Calculated properties

Crystal, Space group, Theory, Remark, Formation energy [eV/atom], expt.
Zr2Mn2CGe2, I4/mmm, RPA@PBEsol, doubtful: it includes the strain energy of another functional's geometry, -0.6, -
Cu2AgAsSe4, I-42m, DFT (LDA), -, -0.1, -
MnPd2Co2, I4mm, DFT-HSE06, doubtful: it includes the strain energy of another functional's geometry, -0.2, -
Hf2Fe2Zn, Immm, vdW-DF-cx, -, -0.3, -
Na4Li4HfZrO8, P-1, MACE-MPA-0 (machine-learned potential), -, -2.4, -
Cu13Pd2, P-1, r²SCAN+SOC, doubtful: it includes the strain energy of another functional's geometry, 0.0, -
Hg3CuMg2O6, C2/m, DFT-r2SCAN, -, -1.3, -
YGa2ScN4, Pmm2, RPA@r²SCAN, -, -1.0, -
Mg2GeTe4, I-42m, DFT-PBEsol, -, -0.4, -
Ni2PdLa3, P4/mmm, RPA@r²SCAN, -, -0.3, -
LiScPdGe, P4222, DFT-r2SCAN, -, -0.5, -
hafnium disulphide (HfS2), R-3m, r²SCAN+rVV10, doubtful: it includes the strain energy of another functional's geometry, -1.9, -
P4SiSe8, F-43m, DFT-r2SCAN, -, 0.0, -
BaSi7P10, P1, DFT-PBEsol, -, -0.3, -
Ti2Al2BaO8, P-3, DFT-HSE06, doubtful: it includes the strain energy of another functional's geometry, -3.2, -
In3Zr5, Cmmm, DFT-PBEsol, -, -0.3, -
Cu4Rh2NiAl7, C2/m, DFT-HSE06, -, -0.6, -
InGa5AsSb5, P3m1, DFT-PBEsol, -, -0.1, -
LiNaK4B2P4, Cm, DFT-r2SCAN, -, -0.6, -
ZrCdN2, P3m1, DFT-HSE06, -, -0.8, -
Fe3Si, Fm-3m, DFT-PBEsol, -, -0.4, "formation enthalpy -93.8 kJ/mol, or -0.243 eV/atom (298 K)"
MoRe3S4Te4, R3m, DFT-HSE06, doubtful: it includes the strain energy of another functional's geometry, -0.5, -
Nb6Au7, R-3m, r²SCAN+rVV10, -, 0.1, -
Bi2SnMg, P4/mmm, MS-B86bl, -, 0.0, -